PBEsol gives an Al-on-Ga substitution (Al$_{\mathrm{Ga}}$) in Co$_{3}$GaC (No. 221) (1/7 substitution) a density of states within about 0.4 eV of the Fermi energy of 0.755 states/eV per atom.

LDA predicts that a neutral Cd vacancy (V$_{\mathrm{Cd}}$) in Mg$_{2}$CdZnSe$_{4}$ (No. 156) (32 atoms/cell) (remark: doubtful) has a total spin magnetic moment of the cell of 0.236 μB and a maximum local spin moment of 0.115 μB.

HSE06 predicts that a Mo-on-Ti substitution (Mo$_{\mathrm{Ti}}$) in G-phase Ti$_{6}$Co$_{7}$Al$_{16}$ (1/6 substitution) has a substitutional energy of 0.00 eV.

optPBE-vdW predicts that β-Sr$_{2}$SiO$_{4}$ (remark: doubtful: it includes the strain energy of another functional's geometry) has a formation energy from the elements of -3.26 eV/atom. When Sr2SiO4 (P21/c) is measured, the formation enthalpy is -2329 kJ/mol (monoclinic).

rev-vdW-DF2 gives Hf substituting for Ta in TaWGe (P31m) (1 in 9) (remark: doubtful: it includes the strain energy of another functional's geometry) a substitutional energy of -0.68 eV.

r²SCAN+D3(BJ) gives the neutral C self-interstitial (C$_{\mathrm{i}}$) in LiScC$_{2}$O$_{6}$ (No. 148) (vs. pure elements, 30 atoms/cell) (remark: doubtful: it includes the strain energy of another functional's geometry) an E$_{f}$ of 4.42 eV.

HSE06 gives WSnS$_{3}$Se (No. 25) (remark: doubtful: it includes the strain energy of another functional's geometry) a formation energy from the elements of -0.20 eV/atom.

r²SCAN+SOC predicts that Ir$_{4}$PtCu (No. 38) has a density of states within about 0.4 eV of the Fermi energy of 1.134 states/eV per atom.

PBEsol predicts that KCuH2 (C2/m) has a volume per atom of 15.5 Å³/atom.

LDA predicts that Re substituting for Mn in WMn4Al (F-43m) (1 in 16) (remark: doubtful) has a total spin magnetic moment of the cell of 0.015 μB.

PBEsol gives LaNi$_{2}$GeN (No. 15) a density of states within about 0.4 eV of the Fermi energy of 0.653 states/eV per atom.

PBEsol gives NaScAs$_{2}$O$_{7}$ (No. 5) a formation energy from the elements of -1.99 eV/atom.

EAM (force field) predicts that WPt$_{8}$ (No. 139) has a volume per atom of 15.3 Å³/atom.

r²SCAN predicts that a P-on-S substitution (P$_{\mathrm{S}}$) in Cd$_{3}$STe$_{2}$ (No. 44) (1/5 substitution) has a theoretical maximum bandgap in the neighbourhood of the Fermi energy of 1.041 eV and a theoretical E$_{gap}$ (HOMO-LUMO) of 0.000 eV.

r²SCAN gives YZnGeN$_{3}$ (No. 9) a theoretical maximum bandgap in the neighbourhood of the Fermi energy of 2.757 eV and a theoretical E$_{gap}$ (HOMO-LUMO) of 2.757 eV.

r²SCAN+rVV10 gives Sc$_{2}$GeN (No. 194) a formation energy from the elements of -1.51 eV/atom.